As measured, Zr (α (hcp), P63/mmc) has a mean surface energy of 1.9 J/m². Within LDA, the (0001) face of alpha-Zr (15.4 Å slab) (remark: doubtful: it includes the strain energy of another functional's geometry) is found to have a surface energy per unit area of 1.8 J m⁻².
A neutral nitrogen-site vacancy (site 8 of 8) in GeN8Si5 in Pm, no. 6 (28 atoms per supercell) was studied in r2SCAN, where its average outward displacement of the defect's nearest neighbors equals -0.030 angstrom and its largest atomic shift in the host crystal equals 0.041 angstrom.
Measurements on GaTe (C2/m) find a formation enthalpy of -78 kJ/mol (298 K, calorimetry). Within MACE-MPA-0+D3(BJ) (machine-learned potential), alpha-GaTe is found to have a formation energy per atom of -0.3 eV/atom.
Within PBEsol, chalcopyrite MgSiAs2 in I-42d (remark: doubtful) is found to have a mean electronic dielectric constant ε_∞ of 10.28 and a static refractive index n(0) averaged over directions of 3.206.